Formula & Symmetry & System & Theory & Result & experiment \\
\hline
Ga$_4$Sb$_3$Bi & P$\bar{4}$3m & biaxial ε$_∥$ = +0.8%, (001) plane & PBE & density 5.691 g/cc; average nearest-neighbor distance 2.717 angstrom; smallest first-neighbour distance of gallium 2.710 angstrom; distance from Ga to its farthest first-shell neighbor 2.764 angstrom; perpendicular strain ε$_⊥$ along the (001) normal -0.718 % & - \\
Ga8Se5S3 & Cm & - & r²SCAN+D3(BJ) & density 4.645 g/cc; average nearest-neighbor distance 2.384 angstrom; lattice parameter a 32.47 angstrom; unit-cell parameter b 3.689 angstrom; c lattice constant 6.380 angstrom; conventional unit-cell parameter β 101.1 ° & - \\
ordered Mg$_{0.75}$Zn$_{0.25}$O & Cmmm & - & PBE & density 4.304 g/cc; average nearest-neighbor distance 2.124 angstrom; lattice parameter a 6.039 angstrom; unit-cell parameter b 8.545 angstrom; c lattice constant 3.025 angstrom; min. NN distance for Zn 2.161 angstrom & - \\
HfTiPt$_2$S$_8$ & C2/m & - & r²SCAN & density 5.879 g/cc; average nearest-neighbor distance 2.425 angstrom; lattice parameter a 11.90 angstrom; unit-cell parameter b 7.200 angstrom; c lattice constant 7.086 angstrom; conventional unit-cell parameter β 125.7 ° & - \\
CaC2-type strontium dicarbide & - & - & PBEsol & density 3.337 g/cc; average nearest-neighbor distance 1.756 angstrom; lattice parameter a 4.056 angstrom; c lattice constant 6.753 angstrom; average Sr-site bond length (10 nearest neighbors) 2.899 angstrom & density 3.19 g/cm³ (pycnometry), a = 4.11, c = 6.68 Å (tetragonal) \\
Hf$_2$SnS$_6$ & P$\bar{3}$m1 & - & PBE+D3(BJ) & density 5.638 g/cc; average nearest-neighbor distance 2.550 angstrom; lattice parameter a 3.620 angstrom; c lattice constant 17.34 angstrom; average Sn-site bond length (6 nearest neighbors) 2.569 angstrom & - \\
SrAgSeH & P4/nmm & - & PBE & density 5.652 g/cc; average nearest-neighbor distance 2.653 angstrom; lattice parameter a 4.217 angstrom; c lattice constant 9.103 angstrom; average H-site bond length (4 nearest neighbors) 2.510 angstrom & - \\
ordered HfSe$_{1.5}$Te$_{0.5}$ & P$\bar{3}$m1 & ordered, space group P$\bar{3}$m1, 12% unlike pairs & PBE+D3(BJ) & density 7.893 g/cc; average nearest-neighbor distance 2.699 angstrom; lattice parameter a 3.749 angstrom; c lattice constant 24.94 angstrom & - \\
NiAg$_2$ & Immm & - & r²SCAN & density 10.18 g/cc; average nearest-neighbor distance 2.706 angstrom; lattice parameter a 2.797 angstrom; unit-cell parameter b 3.739 angstrom; c lattice constant 8.562 angstrom; average Ag-site bond length (12 nearest neighbors) 2.772 angstrom & - \\
GePbC$_2$ & P3m1 & - & rev-vdW-DF2 & density 8.394 g/cc; average nearest-neighbor distance 2.056 angstrom; lattice parameter a 3.442 angstrom; c lattice constant 5.859 angstrom; average Pb-site bond length (3 nearest neighbors) 2.241 angstrom & - \\
Sr$_4$BiSb & Cmcm & - & PBEsol & density 5.086 g/cc; average nearest-neighbor distance 3.367 angstrom; lattice parameter a 7.084 angstrom; unit-cell parameter b 17.76 angstrom; c lattice constant 7.071 angstrom & - \\
CsCl-type AlNi & - & - & PBEsol & density 6.067 g/cc; average nearest-neighbor distance 2.479 angstrom; lattice parameter a 2.862 angstrom; average Ni-site bond length (14 nearest neighbors) 2.643 angstrom & density 5.9 g/cm³ (B2), a = 2.887 Å (B2 (CsCl type), stoichiometric) \\
AuCrTe$_2$ & P$\bar{3}$m1 & - & PBEsol & density 9.221 g/cc; average nearest-neighbor distance 2.798 angstrom; lattice parameter a 4.271 angstrom; c lattice constant 5.748 angstrom; average Au-site bond length (8 nearest neighbors) 2.925 angstrom & - \\
ordered Sn$_{1.5}$Ge$_{1.5}$Pb$_2$ & Imm2 & - & PBE & density 6.583 g/cc; average nearest-neighbor distance 2.793 angstrom; lattice parameter a 4.551 angstrom; unit-cell parameter b 4.605 angstrom; c lattice constant 33.77 angstrom; average Pb-site bond length (4 nearest neighbors) 2.947 angstrom & - \\
ordered Ga$_{0.2}$In$_{0.8}$N & R3m & - & PBE & density 6.563 g/cc; average nearest-neighbor distance 2.113 angstrom; lattice parameter a 3.496 angstrom; c lattice constant 42.95 angstrom; average In-site bond length (4 nearest neighbors) 2.165 angstrom & - \\
NbMo$_3$ & R$\bar{3}$m & - & r²SCAN & density 9.779 g/cc; average nearest-neighbor distance 2.758 angstrom; lattice parameter a 9.005 angstrom; c lattice constant 2.762 angstrom; average Nb-site bond length (8 nearest neighbors) 2.759 angstrom & - \\